## orthorhombic Cu5 Mg1 Zn2 in Immm
r²SCAN results
absorption of a small sphere in water (400 to 700 nm): 21 μm²/μm³
absorption of a small sphere in water (700 to 1350 nm): 2.4 μm²/μm³

## TiMoRe in Cmcm
r²SCAN results
absorption of a small sphere in water (400 to 700 nm): 8.5 μm²/μm³
absorption of a small sphere in water (700 to 1350 nm): 3.8 μm²/μm³

## tetragonal Cu1 Mn1 Zn4 in P4/mmm
r²SCAN results
absorption of a small sphere in water (400 to 700 nm): 15 μm²/μm³
absorption of a small sphere in water (700 to 1350 nm): 4.4 μm²/μm³

## Sc3IrO in R-3c
r²SCAN results
absorption of a small sphere in water (400 to 700 nm): 15 μm²/μm³
absorption of a small sphere in water (700 to 1350 nm): 9.1 μm²/μm³

## BaAu2Sn4 in P42/mnm
r²SCAN results
absorption of a small sphere in water (400 to 700 nm): 12 μm²/μm³
absorption of a small sphere in water (700 to 1350 nm): 3.5 μm²/μm³

## orthorhombic Al3 Au1 Ba2 in Fmmm
r²SCAN results
absorption of a small sphere in water (400 to 700 nm): 28 μm²/μm³
absorption of a small sphere in water (700 to 1350 nm): 5.4 μm²/μm³

## Sc4SbTe3 in Cmmm
r²SCAN+rVV10 results
absorption of a small sphere in water (400 to 700 nm): 15 μm²/μm³
absorption of a small sphere in water (700 to 1350 nm): 18 μm²/μm³

## monoclinic Au4 Pd3 Zr2 in C2/m
r²SCAN results
absorption of a small sphere in water (400 to 700 nm): 11 μm²/μm³
absorption of a small sphere in water (700 to 1350 nm): 4.9 μm²/μm³

## hexagonal Mg3 Ru2 Sn3 Zn1 in P6̄2m
r²SCAN results
absorption of a small sphere in water (400 to 700 nm): 11 μm²/μm³
absorption of a small sphere in water (700 to 1350 nm): 5.6 μm²/μm³

## SrSeF in Immm
r²SCAN results
absorption of a small sphere in water (400 to 700 nm): 4.3 μm²/μm³
absorption of a small sphere in water (700 to 1350 nm): 0.02 μm²/μm³

## orthorhombic Mo3 Ni1 Ti4 in Pmmm
r²SCAN results
absorption of a small sphere in water (400 to 700 nm): 13 μm²/μm³
absorption of a small sphere in water (700 to 1350 nm): 4.0 μm²/μm³

## rhombohedral Au1 Pd3 Sc4 in R3̄m
r²SCAN results
absorption of a small sphere in water (400 to 700 nm): 31 μm²/μm³
absorption of a small sphere in water (700 to 1350 nm): 6.7 μm²/μm³

## cubic Ir1 Nb6 Sb1 in Pm3̄
r²SCAN results
absorption of a small sphere in water (400 to 700 nm): 10 μm²/μm³
absorption of a small sphere in water (700 to 1350 nm): 2.6 μm²/μm³

## trigonal Ho1 Li3 Sb2 in P3̄m1
r²SCAN results
absorption of a small sphere in water (400 to 700 nm): 10 μm²/μm³
absorption of a small sphere in water (700 to 1350 nm): 1.4 μm²/μm³

## tetragonal In2 Mg1 Sr1 in P4/mmm
r²SCAN results
absorption of a small sphere in water (400 to 700 nm): 19 μm²/μm³
absorption of a small sphere in water (700 to 1350 nm): 2.6 μm²/μm³

## tetragonal B2 Ga1 Ni7 in I4/mmm
r²SCAN results
absorption of a small sphere in water (400 to 700 nm): 16 μm²/μm³
absorption of a small sphere in water (700 to 1350 nm): 4.0 μm²/μm³